Calculated properties

r²SCAN+rVV10 run on a 2-atom Co cluster on Si(111), with one H on each top Si atom, lowest form found, including any reaction with the surface (remark: this method missed its lab check; it reacts with the surface, and a lower structure may well be missing) finished: mean adsorption energy per atom relative to free atoms (positive = exothermic) = 3.14 eV